Relaxed structures from a DFT study of IrF6 adsorbed on Ir(211) precovered with 11.0 F per nm²

They can include metastable forms and reference structures, such as a clean host or a free molecule. Learned potentials proposed many of the starting structures, and made any amorphous part.

A slab (F18Ir73, net moment 1.5 μB), relaxed in rev-vdW-DF2 with the first 36 atoms held:
91
Lattice="10.5678 0 0 -2.1136 10.3543 0 0 0 27.5" pbc="T T F"
Ir 9.511 0.863 6
Ir 7.397 2.589 6
Ir 5.284 4.314 6
Ir 3.17 6.04 6
Ir 1.057 7.766 6
Ir -1.057 9.492 6
Ir 3.523 0 6.788
Ir 1.409 1.726 6.788
Ir -0.705 3.451 6.788
Ir 7.75 5.177 6.788
Ir 5.636 6.903 6.788
Ir 3.523 8.629 6.788
Ir 5.988 0.863 7.575
Ir 3.875 2.589 7.575
Ir 1.761 4.314 7.575
Ir -0.352 6.04 7.575
Ir 8.102 7.766 7.575
Ir 5.988 9.492 7.575
Ir 0 0 8.363
Ir 8.454 1.726 8.363
Ir 6.341 3.451 8.363
Ir 4.227 5.177 8.363
Ir 2.114 6.903 8.363
Ir 0 8.629 8.363
Ir 2.466 0.863 9.151
Ir 0.352 2.589 9.151
Ir 8.806 4.314 9.151
Ir 6.693 6.04 9.151
Ir 4.579 7.766 9.151
Ir 2.466 9.492 9.151
Ir 7.045 0 9.938
Ir 4.932 1.726 9.938
Ir 2.818 3.451 9.938
Ir 0.705 5.177 9.938
Ir -1.409 6.903 9.938
Ir 7.045 8.629 9.938
Ir 9.486 0.857 10.707
Ir 7.377 2.57 10.733
Ir 5.269 4.294 10.729
Ir 3.165 6.01 10.71
Ir 1.051 7.748 10.683
Ir -1.068 9.482 10.674
Ir 1.394 1.693 11.49
Ir 9.856 3.449 11.489
Ir 7.74 5.174 11.498
Ir 5.611 6.886 11.512
Ir 3.502 8.615 11.505
Ir 1.398 10.321 11.502
Ir 3.89 2.539 12.294
Ir 1.766 4.304 12.308
Ir -0.336 6.06 12.333
Ir 8.088 7.781 12.29
Ir 5.973 9.495 12.336
Ir 5.978 0.857 12.38
Ir 8.505 1.783 13.047
Ir 2.118 6.885 13.035
Ir -0.016 8.619 12.99
Ir 8.434 10.346 13.017
Ir 6.402 3.521 13.067
Ir 4.258 5.205 13.064
Ir 2.423 0.818 13.792
Ir 0.382 2.6 13.8
Ir 8.861 4.351 13.811
Ir 6.74 6.083 13.787
Ir 4.547 7.774 13.8
Ir 2.422 9.455 13.808
Ir 4.756 1.607 14.636
Ir 2.746 3.336 14.55
Ir 0.816 5.138 14.609
Ir -1.401 7.058 14.56
Ir 7.087 8.679 14.576
Ir 4.86 10.219 14.628
F 8.187 1.513 15.093
F 6.091 3.162 15.099
F 3.999 4.872 15.143
F 1.935 0.253 15.579
F 4.22 7.346 15.645
F 2.004 8.937 15.612
F 6.491 5.741 15.662
F 0.281 6.837 15.73
F -0.009 2.023 15.839
F 8.6 4.033 15.899
F 5.836 0.667 16.178
F 3.57 2.433 16.224
F 8.277 7.911 16.201
F 6.047 9.417 16.195
F 0.697 4.504 16.626
Ir 9.852 3.233 17.25
F 8.544 2.003 17.773
F 0.515 2.508 18.458
F 9.238 4.476 18.504

A slab (F18Ir73), relaxed in rev-vdW-DF2 with the first 36 atoms held:
91
Lattice="10.5678 0 0 -2.1136 10.3543 0 0 0 27.5" pbc="T T F"
Ir 9.511 0.863 6
Ir 7.397 2.589 6
Ir 5.284 4.314 6
Ir 3.17 6.04 6
Ir 1.057 7.766 6
Ir -1.057 9.492 6
Ir 3.523 0 6.788
Ir 1.409 1.726 6.788
Ir -0.705 3.451 6.788
Ir 7.75 5.177 6.788
Ir 5.636 6.903 6.788
Ir 3.523 8.629 6.788
Ir 5.988 0.863 7.575
Ir 3.875 2.589 7.575
Ir 1.761 4.314 7.575
Ir -0.352 6.04 7.575
Ir 8.102 7.766 7.575
Ir 5.988 9.492 7.575
Ir 0 0 8.363
Ir 8.454 1.726 8.363
Ir 6.341 3.451 8.363
Ir 4.227 5.177 8.363
Ir 2.114 6.903 8.363
Ir 0 8.629 8.363
Ir 2.466 0.863 9.151
Ir 0.352 2.589 9.151
Ir 8.806 4.314 9.151
Ir 6.693 6.04 9.151
Ir 4.579 7.766 9.151
Ir 2.466 9.492 9.151
Ir 7.045 0 9.938
Ir 4.932 1.726 9.938
Ir 2.818 3.451 9.938
Ir 0.705 5.177 9.938
Ir -1.409 6.903 9.938
Ir 7.045 8.629 9.938
Ir 9.502 0.842 10.704
Ir 7.379 2.584 10.703
Ir 3.17 6.016 10.702
Ir 1.051 7.756 10.681
Ir -1.077 9.49 10.704
Ir 5.263 4.283 10.752
Ir 1.403 1.708 11.515
Ir 9.85 3.434 11.499
Ir 7.736 5.155 11.511
Ir 5.625 6.886 11.502
Ir 3.5 8.608 11.494
Ir 1.389 10.346 11.504
Ir 5.962 0.836 12.329
Ir 1.759 4.302 12.299
Ir -0.342 6.031 12.327
Ir 8.13 7.749 12.269
Ir 6 9.5 12.284
Ir 3.888 2.587 12.398
Ir 8.434 1.726 13.027
Ir 2.107 6.882 13.012
Ir -0.003 8.609 13.014
Ir 0.028 0.055 13.067
Ir 6.386 3.474 13.087
Ir 4.267 5.247 13.068
Ir 2.481 0.843 13.819
Ir 0.341 2.609 13.789
Ir 8.819 4.313 13.792
Ir 6.724 6.092 13.793
Ir 4.587 7.816 13.803
Ir 2.439 9.442 13.78
Ir 7.003 8.569 14.542
Ir 2.674 3.437 14.625
Ir 0.784 5.22 14.576
Ir -1.384 6.97 14.574
Ir 4.982 10.339 14.557
Ir 4.895 1.511 14.683
F 3.972 5.019 15.131
F 6.178 3.093 15.151
F 8.154 10.137 15.158
F 1.897 8.786 15.517
F 2.118 0.374 15.645
F -0.062 2.229 15.626
F 6.401 5.68 15.64
F 8.595 4.049 15.681
F 4.294 7.848 15.861
F 0.116 6.624 15.964
F 3.743 2.576 16.12
F 1.558 4.319 16.24
F 8.098 7.683 16.158
F 7.932 0.706 16.252
F 5.084 0.561 16.571
Ir 4.507 9.646 17.051
F 6.026 8.658 17.59
F 3.322 8.578 18.002
F 6.771 0.512 18.45

A slab (F18Ir73, net moment 1.5 μB), relaxed in rev-vdW-DF2 with the first 36 atoms held:
91
Lattice="10.5678 0 0 -2.1136 10.3543 0 0 0 27.5" pbc="T T F"
Ir 9.511 0.863 6
Ir 7.397 2.589 6
Ir 5.284 4.314 6
Ir 3.17 6.04 6
Ir 1.057 7.766 6
Ir -1.057 9.492 6
Ir 3.523 0 6.788
Ir 1.409 1.726 6.788
Ir -0.705 3.451 6.788
Ir 7.75 5.177 6.788
Ir 5.636 6.903 6.788
Ir 3.523 8.629 6.788
Ir 5.988 0.863 7.575
Ir 3.875 2.589 7.575
Ir 1.761 4.314 7.575
Ir -0.352 6.04 7.575
Ir 8.102 7.766 7.575
Ir 5.988 9.492 7.575
Ir 0 0 8.363
Ir 8.454 1.726 8.363
Ir 6.341 3.451 8.363
Ir 4.227 5.177 8.363
Ir 2.114 6.903 8.363
Ir 0 8.629 8.363
Ir 2.466 0.863 9.151
Ir 0.352 2.589 9.151
Ir 8.806 4.314 9.151
Ir 6.693 6.04 9.151
Ir 4.579 7.766 9.151
Ir 2.466 9.492 9.151
Ir 7.045 0 9.938
Ir 4.932 1.726 9.938
Ir 2.818 3.451 9.938
Ir 0.705 5.177 9.938
Ir -1.409 6.903 9.938
Ir 7.045 8.629 9.938
Ir 9.49 0.856 10.711
Ir 7.379 2.577 10.724
Ir 5.266 4.295 10.733
Ir 3.167 6.005 10.715
Ir 1.052 7.749 10.681
Ir -1.067 9.484 10.673
Ir 1.395 1.695 11.5
Ir 9.86 3.447 11.489
Ir 7.733 5.17 11.497
Ir 5.61 6.886 11.518
Ir 3.507 8.601 11.502
Ir 1.394 10.328 11.5
Ir 5.99 0.832 12.298
Ir 3.875 2.543 12.314
Ir 1.758 4.304 12.311
Ir -0.339 6.061 12.325
Ir 8.089 7.778 12.284
Ir 5.987 9.493 12.361
Ir 8.51 1.784 13.042
Ir 2.116 6.878 13.029
Ir -0.014 8.625 12.984
Ir 8.443 10.342 13.025
Ir 6.392 3.517 13.075
Ir 4.246 5.188 13.095
Ir 2.449 0.834 13.811
Ir 0.393 2.606 13.815
Ir 8.852 4.342 13.801
Ir 6.741 6.082 13.787
Ir 4.546 7.776 13.805
Ir 2.427 9.461 13.797
Ir 4.831 1.597 14.568
Ir 2.787 3.341 14.573
Ir 0.761 5.16 14.604
Ir -1.389 7.054 14.557
Ir 7.122 8.652 14.597
Ir 4.802 10.254 14.62
F 8.163 1.515 15.083
F 6.06 3.169 15.131
F 4.03 4.888 15.179
F 1.974 0.27 15.599
F 2.013 8.951 15.604
F 6.496 5.744 15.664
F 0.321 6.92 15.698
F 4.232 7.373 15.656
F -0.029 2.039 15.832
F 8.541 3.998 15.877
F 6.073 9.47 16.149
F 5.741 0.699 16.205
F 8.254 7.86 16.217
F 2.664 2.95 16.442
F 0.533 4.594 16.612
Ir 9.789 3.233 17.241
F 8.528 1.951 17.756
F 0.453 2.558 18.467
F 9.105 4.445 18.49

A slab (F18Ir73), relaxed in rev-vdW-DF2 with the first 36 atoms held:
91
Lattice="10.5678 0 0 -2.1136 10.3543 0 0 0 27.5" pbc="T T F"
Ir 9.511 0.863 6
Ir 7.397 2.589 6
Ir 5.284 4.314 6
Ir 3.17 6.04 6
Ir 1.057 7.766 6
Ir -1.057 9.492 6
Ir 3.523 0 6.788
Ir 1.409 1.726 6.788
Ir -0.705 3.451 6.788
Ir 7.75 5.177 6.788
Ir 5.636 6.903 6.788
Ir 3.523 8.629 6.788
Ir 5.988 0.863 7.575
Ir 3.875 2.589 7.575
Ir 1.761 4.314 7.575
Ir -0.352 6.04 7.575
Ir 8.102 7.766 7.575
Ir 5.988 9.492 7.575
Ir 0 0 8.363
Ir 8.454 1.726 8.363
Ir 6.341 3.451 8.363
Ir 4.227 5.177 8.363
Ir 2.114 6.903 8.363
Ir 0 8.629 8.363
Ir 2.466 0.863 9.151
Ir 0.352 2.589 9.151
Ir 8.806 4.314 9.151
Ir 6.693 6.04 9.151
Ir 4.579 7.766 9.151
Ir 2.466 9.492 9.151
Ir 7.045 0 9.938
Ir 4.932 1.726 9.938
Ir 2.818 3.451 9.938
Ir 0.705 5.177 9.938
Ir -1.409 6.903 9.938
Ir 7.045 8.629 9.938
Ir 9.497 0.843 10.732
Ir 7.394 2.564 10.706
Ir 5.273 4.301 10.679
Ir 3.147 6.032 10.706
Ir 1.041 7.747 10.732
Ir -1.07 9.475 10.736
Ir 1.396 1.716 11.503
Ir 9.841 3.436 11.505
Ir 7.723 5.153 11.503
Ir 5.619 6.871 11.503
Ir 3.513 8.603 11.505
Ir 1.403 10.339 11.503
Ir 5.991 0.858 12.308
Ir 3.889 2.604 12.28
Ir 1.757 4.315 12.308
Ir -0.397 6.049 12.293
Ir 6.007 9.449 12.292
Ir 8.09 7.751 12.363
Ir 6.321 3.432 13.015
Ir 4.213 5.154 13.015
Ir 0.055 0.049 13.063
Ir 8.486 1.761 13.066
Ir 2.143 6.94 13.067
Ir 0.038 8.692 13.063
Ir 2.521 0.929 13.797
Ir 0.382 2.635 13.8
Ir 8.779 4.32 13.801
Ir 6.656 5.994 13.811
Ir 4.592 7.739 13.801
Ir 2.507 9.529 13.8
Ir 4.976 1.774 14.575
Ir 2.857 3.504 14.574
Ir 0.631 5.105 14.554
Ir 9.066 6.761 14.631
Ir 6.926 8.508 14.631
Ir 4.877 10.266 14.554
F -0.237 8.371 15.107
F 8.25 10.069 15.107
F 8.198 1.451 15.152
F 1.898 6.596 15.152
F 8.372 3.874 15.624
F 6.197 5.431 15.597
F 4.237 7.25 15.624
F 0.088 2.253 15.661
F 2.191 9.163 15.66
F 2.427 0.812 15.851
F -0.41 5.775 16.204
F 7.946 7.573 16.21
F 5.741 9.379 16.204
F 5.61 2.243 16.421
F 3.197 4.213 16.422
Ir 3.581 2.22 16.998
F 4.02 0.582 17.786
F 1.888 2.326 17.787
F 4.375 3.19 18.367

A slab (F18Ir73, net moment 1.6 μB), relaxed in rev-vdW-DF2 with the first 36 atoms held:
91
Lattice="10.5678 0 0 -2.1136 10.3543 0 0 0 27.5" pbc="T T F"
Ir 9.511 0.863 6
Ir 7.397 2.589 6
Ir 5.284 4.314 6
Ir 3.17 6.04 6
Ir 1.057 7.766 6
Ir -1.057 9.492 6
Ir 3.523 0 6.788
Ir 1.409 1.726 6.788
Ir -0.705 3.451 6.788
Ir 7.75 5.177 6.788
Ir 5.636 6.903 6.788
Ir 3.523 8.629 6.788
Ir 5.988 0.863 7.575
Ir 3.875 2.589 7.575
Ir 1.761 4.314 7.575
Ir -0.352 6.04 7.575
Ir 8.102 7.766 7.575
Ir 5.988 9.492 7.575
Ir 0 0 8.363
Ir 8.454 1.726 8.363
Ir 6.341 3.451 8.363
Ir 4.227 5.177 8.363
Ir 2.114 6.903 8.363
Ir 0 8.629 8.363
Ir 2.466 0.863 9.151
Ir 0.352 2.589 9.151
Ir 8.806 4.314 9.151
Ir 6.693 6.04 9.151
Ir 4.579 7.766 9.151
Ir 2.466 9.492 9.151
Ir 7.045 0 9.938
Ir 4.932 1.726 9.938
Ir 2.818 3.451 9.938
Ir 0.705 5.177 9.938
Ir -1.409 6.903 9.938
Ir 7.045 8.629 9.938
Ir 9.488 0.863 10.706
Ir 7.375 2.574 10.728
Ir 5.262 4.288 10.734
Ir 3.161 6.015 10.728
Ir 1.062 7.743 10.706
Ir -1.063 9.484 10.687
Ir 1.387 1.702 11.501
Ir 9.846 3.43 11.505
Ir 7.728 5.16 11.507
Ir 5.624 6.878 11.507
Ir 3.506 8.607 11.505
Ir 1.391 10.328 11.501
Ir 5.974 0.852 12.315
Ir 3.858 2.568 12.3
Ir 1.754 4.298 12.315
Ir -0.374 6.054 12.261
Ir 8.111 7.777 12.34
Ir 6.007 9.473 12.261
Ir -0.014 8.617 13.023
Ir 8.445 10.339 13.023
Ir 8.481 1.767 13.061
Ir 6.367 3.499 13.077
Ir 4.269 5.212 13.077
Ir 2.148 6.938 13.061
Ir 2.454 0.848 13.815
Ir 0.378 2.58 13.81
Ir 8.844 4.353 13.791
Ir 6.726 6.08 13.798
Ir 4.61 7.811 13.791
Ir 2.453 9.514 13.81
Ir 4.843 1.609 14.582
Ir 2.722 3.341 14.582
Ir 0.648 5.098 14.551
Ir -1.311 6.923 14.58
Ir 7.045 8.728 14.58
Ir 4.866 10.283 14.551
F 8.125 1.517 15.148
F 6.071 3.168 15.147
F 4.004 4.856 15.147
F 1.975 6.538 15.148
F 0.003 2.11 15.649
F 8.498 3.99 15.643
F 4.324 7.398 15.643
F 2.067 9.054 15.649
F 6.502 5.806 15.687
F 2.028 0.326 15.847
F 8.584 8.356 15.949
F -0.4 5.988 16.187
F 5.947 9.434 16.187
F 4.569 1.309 16.643
F 2.483 3.012 16.643
Ir 2.754 1.215 17.49
F 1.038 1.23 18.22
F 0.998 9.892 18.22
F 3.462 2.082 18.991

A slab (F18Ir73, net moment 2.9 μB), relaxed in rev-vdW-DF2 with the first 36 atoms held:
91
Lattice="10.5678 0 0 -2.1136 10.3543 0 0 0 27.5" pbc="T T F"
Ir 9.511 0.863 6
Ir 7.397 2.589 6
Ir 5.284 4.314 6
Ir 3.17 6.04 6
Ir 1.057 7.766 6
Ir -1.057 9.492 6
Ir 3.523 0 6.788
Ir 1.409 1.726 6.788
Ir -0.705 3.451 6.788
Ir 7.75 5.177 6.788
Ir 5.636 6.903 6.788
Ir 3.523 8.629 6.788
Ir 5.988 0.863 7.575
Ir 3.875 2.589 7.575
Ir 1.761 4.314 7.575
Ir -0.352 6.04 7.575
Ir 8.102 7.766 7.575
Ir 5.988 9.492 7.575
Ir 0 0 8.363
Ir 8.454 1.726 8.363
Ir 6.341 3.451 8.363
Ir 4.227 5.177 8.363
Ir 2.114 6.903 8.363
Ir 0 8.629 8.363
Ir 2.466 0.863 9.151
Ir 0.352 2.589 9.151
Ir 8.806 4.314 9.151
Ir 6.693 6.04 9.151
Ir 4.579 7.766 9.151
Ir 2.466 9.492 9.151
Ir 7.045 0 9.938
Ir 4.932 1.726 9.938
Ir 2.818 3.451 9.938
Ir 0.705 5.177 9.938
Ir -1.409 6.903 9.938
Ir 7.045 8.629 9.938
Ir 9.503 0.853 10.684
Ir 7.388 2.577 10.697
Ir 5.276 4.305 10.683
Ir 3.161 6.029 10.697
Ir 1.048 7.756 10.684
Ir -1.067 9.479 10.699
Ir 1.391 1.71 11.512
Ir 9.853 3.431 11.512
Ir 7.732 5.163 11.513
Ir 5.626 6.882 11.513
Ir 3.505 8.614 11.512
Ir 1.398 10.333 11.512
Ir 3.868 2.58 12.294
Ir -0.36 6.03 12.294
Ir 5.98 9.482 12.294
Ir 5.991 0.867 12.374
Ir 1.765 4.318 12.374
Ir 8.105 7.77 12.381
Ir 10.565 0.004 13.044
Ir 8.46 1.724 13.041
Ir 6.338 3.456 13.041
Ir 4.232 5.175 13.041
Ir 2.111 6.908 13.041
Ir 0.005 8.626 13.044
Ir 2.457 0.852 13.784
Ir 0.34 2.573 13.81
Ir 8.795 4.298 13.788
Ir 6.68 6.024 13.811
Ir 4.566 7.751 13.788
Ir 2.453 9.476 13.809
Ir 7.16 0.011 14.592
Ir 4.917 1.841 14.593
Ir 2.934 3.46 14.593
Ir 0.692 5.292 14.592
Ir -1.286 6.9 14.595
Ir 7.018 8.748 14.595
F 2.115 0.434 15.626
F 8.445 3.869 15.629
F 4.216 7.323 15.629
F 0.066 2.241 15.682
F 6.395 5.675 15.68
F 2.185 9.143 15.682
F 6.455 1.438 15.91
F 2.232 4.886 15.91
F 8.525 8.284 15.914
F 3.866 2.578 16.242
F -0.362 6.009 16.243
F 5.962 9.477 16.244
F 0.119 0.065 17.721
F 0.054 8.725 17.701
F 2.519 0.872 18.498
Ir -0.742 9.834 18.983
F 8.678 8.438 19.452
F 0.501 9.247 20.245
F 0.578 0.576 20.266

A slab (F12Ir72), relaxed in rev-vdW-DF2 with the first 36 atoms held:
84
Lattice="10.5678 0 0 -2.1136 10.3543 0 0 0 27.5" pbc="T T F"
Ir 9.511 0.863 6
Ir 7.397 2.589 6
Ir 5.284 4.314 6
Ir 3.17 6.04 6
Ir 1.057 7.766 6
Ir -1.057 9.492 6
Ir 3.523 0 6.788
Ir 1.409 1.726 6.788
Ir -0.705 3.451 6.788
Ir 7.75 5.177 6.788
Ir 5.636 6.903 6.788
Ir 3.523 8.629 6.788
Ir 5.988 0.863 7.575
Ir 3.875 2.589 7.575
Ir 1.761 4.314 7.575
Ir -0.352 6.04 7.575
Ir 8.102 7.766 7.575
Ir 5.988 9.492 7.575
Ir 0 0 8.363
Ir 8.454 1.726 8.363
Ir 6.341 3.451 8.363
Ir 4.227 5.177 8.363
Ir 2.114 6.903 8.363
Ir 0 8.629 8.363
Ir 2.466 0.863 9.151
Ir 0.352 2.589 9.151
Ir 8.806 4.314 9.151
Ir 6.693 6.04 9.151
Ir 4.579 7.766 9.151
Ir 2.466 9.492 9.151
Ir 7.045 0 9.938
Ir 4.932 1.726 9.938
Ir 2.818 3.451 9.938
Ir 0.705 5.177 9.938
Ir -1.409 6.903 9.938
Ir 7.045 8.629 9.938
Ir 9.491 0.852 10.706
Ir 7.375 2.579 10.73
Ir 5.261 4.295 10.74
Ir 3.167 6.006 10.717
Ir 1.05 7.751 10.681
Ir -1.068 9.477 10.693
Ir 9.857 3.435 11.443
Ir 1.413 1.689 11.477
Ir 7.717 5.185 11.479
Ir 5.616 6.891 11.523
Ir 3.504 8.605 11.503
Ir 1.396 10.333 11.512
Ir 5.989 0.844 12.313
Ir 3.865 2.561 12.341
Ir 1.783 4.319 12.305
Ir -0.341 6.071 12.256
Ir 5.982 9.484 12.308
Ir 8.113 7.785 12.36
Ir 10.551 0.016 13.043
Ir 2.114 6.887 13.037
Ir -0.005 8.622 13.017
Ir 8.502 1.786 13.066
Ir 6.403 3.514 13.089
Ir 4.266 5.21 13.106
Ir 8.853 4.33 13.738
Ir 2.434 0.852 13.829
Ir 0.371 2.607 13.753
Ir 6.75 6.074 13.811
Ir 4.561 7.791 13.806
Ir 2.433 9.471 13.807
Ir 0.687 5.134 14.51
Ir 4.823 1.599 14.587
Ir 2.693 3.349 14.605
Ir -1.28 6.872 14.567
Ir 7.032 8.736 14.594
Ir 4.872 10.275 14.621
F 8.271 1.544 15.17
F 6.066 3.171 15.151
F 4.004 4.877 15.167
F 1.943 0.329 15.631
F 1.983 8.914 15.603
F 6.585 5.756 15.713
F 4.234 7.374 15.653
F 8.556 8.272 15.929
F 5.784 0.7 16.194
F -0.182 6.028 16.189
F 6.046 9.373 16.25
F 2.545 3.047 16.492
